Simulation summary

| compound | space group | method | result |
|---|---|---|---|
| tetragonal WMnIr2 | P4/mmm, No. 123 | r²SCAN | PDOS(EF) of tungsten 5d orbitals per eV per atom of W 0.51; PDOS(EF) of manganese 3d orbitals per eV per atom of Mn 0.61; PDOS(EF) of iridium 5d orbitals per eV per atom of Ir 0.49 |
| orthorhombic Cs2MgHF3 | Immm, No. 71 | r²SCAN | a-axis electron effective mass 0.48 m₀; electron effective mass along the b axis 0.68 m₀; effective electron mass in the c direction 1.4 m₀ |
| monoclinic Th(AsO4)Cl | C2/m, No. 12 | r²SCAN | K0 94 GPa |
| tetragonal K2TeBr6 | - | r²SCAN+rVV10 | per-atom electron population of the occupied K(3p) states 6.0; occupied K 3p band center relative to the valence band maximum -12.67 eV; per-atom electron population of the occupied Te(5s) states 2.0; occupied Te 5s band center relative to the valence band maximum -10.83 eV; per-atom electron population of the occupied Te(5p) states 2.9; per-atom electron population of the occupied Br(4p) states 5.4 |
| AgPb2Cl5 | C2/c | r²SCAN+rVV10 shifted to the HSE06 gap | photon energy at which the direct absorption coefficient reaches 1 μm⁻¹ 3.96 eV; computed onset–gap separation (E_onset − E_gap) 0.45 eV; photon energy at which the direct absorption coefficient reaches 10 μm⁻¹ 4.59 eV; α_dir(589 nm) 0.00 per μm; theoretical maximum power conversion efficiency of a 0.5 μm thick solar cell from direct absorption 0.3 % |
| Fe2CoCuN | P4/mmm | r²SCAN | magnetization M 1.40 μ_B/atom |
| monoclinic Rb2SnSeS2 | C2/m, No. 12 | r²SCAN+rVV10 shifted to the HSE06 gap | photon energy at which the direct absorption coefficient reaches 1 μm⁻¹ 3.19 eV; computed onset–gap separation (E_onset − E_gap) 0.17 eV; photon energy at which the direct absorption coefficient reaches 10 μm⁻¹ 3.78 eV; α_dir(589 nm) 0.00 per μm; theoretical maximum power conversion efficiency of a 0.5 μm thick solar cell from direct absorption 2.7 % |
| Sc4IrAl | F-43m | r²SCAN | volume 21.0 Å³/atom |
| triclinic HgUI6 | P-1, No. 2 | r²SCAN+rVV10 | local magnetic moment on U 2.06 Bohr magnetons |
| triclinic Zr13Co2 | P-1, No. 2 | r²SCAN | ρλ figure of merit along the worst transport axis 28.7 ×10⁻¹⁶ Ω m² |
| scheelite LiHoF4 | - | r²SCAN | minimum lithium–fluorine bond distance d_min 1.88 angstrom; minimum holmium–fluorine bond distance d_min 2.23 angstrom |
| tetragonal YbHf2H7 | I4mm, No. 107 | r²SCAN | per-atom electron population of the occupied H(1s) states 1.1; centroid of the occupied H 1s PDOS (EF = 0) -6.40 eV |
| trigonal YScTe2 | P-3m1, No. 164 | r²SCAN+rVV10 | PDOS(EF) of yttrium 4d orbitals per eV per atom of Y 0.89; PDOS(EF) of scandium 3d orbitals per eV per atom of Sc 1.31; PDOS(EF) of tellurium 5s orbitals per eV per atom of Te 0.004; PDOS(EF) of tellurium 5p orbitals per eV per atom of Te 0.043 |
| tetragonal Y2RhAu | P4/mmm, No. 123 | r²SCAN | 450 nm reflectance 40 %; 550 nm reflectance 42 %; 633 nm reflectance 54 %; 650 nm reflectance 56 % |
| tetragonal AgCNH2S2 | I-42d, No. 122 | r²SCAN | electron eff. mass (ab plane) 0.84 m₀; effective electron mass in the c direction 0.70 m₀ |
| tetragonal Fe3CuAl4 | P4/mmm, No. 123 | r²SCAN | magnetization M 0.00 μ_B/atom |
| monoclinic Ba4IrAg | C2/c, No. 15 | r²SCAN | E_form -0.20 eV/atom |
| BaIrGa6 | P4/mmm | r²SCAN | shear modulus 37.2 GPa; E 96.4 GPa; Poisson ratio 0.30; calculated density 7.77 g/cc; bulk modulus under hydrostatic loading 78.7 GPa; universal anisotropy index (5G_V/GR + KV/KR − 6) 0.07 |
| triclinic AlC3NH8Cl2 | P-1, No. 2 | r²SCAN+rVV10 | hole mass along an axis tilted 16° from [011] 2.4 m₀; hole mass along an axis tilted 10° from [01−1] 4.2 m₀; effective hole mass along a direction tilted 4° from the normal to the b–c plane 18 m₀ |
| orthorhombic Y3AlO6 | Cmc21, No. 36 | r²SCAN + spin-orbit coupling | spin-splitting energy ΔE (VB) 1 meV; CB spin splitting 0.00 meV |
| cubic Nb3Mn | Fm-3m, No. 225 | r²SCAN | unscreened Drude plasma energy 5.19 eV; lowest plasmon energy ħω_pl 10.94 eV; negative of the ratio of the real to the imaginary part of the permittivity at 633 nm 0.33; absorptance averaged over the solar spectrum in the opaque limit 32 %; visible light transmission (VLT) through a 10 nm film 14 %; mean imaginary dielectric constant ε₂ due to interband transitions at wavelengths of 800 to 2500 nm 64 |
| hexagonal SrAg4In6 | P-6m2, No. 187 | r²SCAN | ρλ figure of merit along the worst transport axis 19.8 ×10⁻¹⁶ Ω m² |
| monoclinic Pb4TiO6 | Cc, No. 9 | r²SCAN | hole mass along an axis tilted 5° from [101] 1.5 m₀; hole effective mass along the b axis 3.4 m₀; hole mass along an axis tilted 17° from [10−1] 5.3 m₀ |
| monoclinic La3Mg7Cu4 | C2/m, No. 12 | r²SCAN | unscreened Drude plasma energy 3.15 eV; minimum unscreened ħω_p over polarizations 2.51 eV; lowest plasmon energy ħω_pl 11.38 eV; negative of the ratio of the real to the imaginary part of the permittivity at 633 nm 0.77; absorptance averaged over the solar spectrum in the opaque limit 31 %; visible light transmission (VLT) through a 10 nm film 31 % |